With r2SCAN meta-GGA, we obtain for C8H10N2 in P2_1/c (external pressure of 2 GPa) a direction-averaged hole mass mh (harmonic mean) of 1.424 m_e. Calculations on C14H24Si2 in C2/m with rVV10 (remark: doubtful) yield a direction-averaged hole mass mh (harmonic mean) of 2.766 m_e.